Simulation summary

hexagonal Hf₂AlO (No. 194) by HSE => calculated band gap 0.0 eV